According to HSE06, Ge2Sn (P4/nmm) (on the lattice of Ni2Sn) has a calculated band gap of 0.0 eV. At the HISS+SOC level, MgMn4Sn (F-43m) shows a calculated band gap of 0.0 eV. At the HSE06 level, Ag2MgSrBa2 (I4/mmm) shows a calculated band gap of 0.0 eV. According to rVV10, VWN (P2/m) has a calculated band gap of 0.0 eV. According to HSE06, NiFeMn2 (Pmm2) (at 6 GPa) has a calculated band gap of 0.0 eV. At the PBEsol level, CaNi2B2 (C2/c) shows a calculated band gap of 0.0 eV. At the ωB97X level, Cu2MgSiS4 (I-42m) (+0.75% biaxial strain in the (001) plane) shows a calculated band gap of 7.7 eV. Experimentally, unstrained Cu2MgSiS4 (orthorhombic, Pmn21) has a band gap of 3.2 eV. According to HSE06+D3(BJ), Sn3PtS6Se2 (P3m1) (+1.2% uniaxial strain along [11-20]) has a calculated band gap of 0.9 eV. At the HSE06 level, Pb4SrBaTe6 (C2/m) shows a calculated band gap of 1.8 eV. According to HSE06+D3, TeS2 (C2) (+4.5% shear strain between [001] and [010]) has a calculated band gap of 2.1 eV. At the HSE06+D3(BJ) level, PtSnZr2S8 (P3m1) shows a calculated band gap of 1.3 eV. According to BEEF-vdW, ZnCd3Zr4Bi4 (I4mm) has a calculated band gap of 0.0 eV.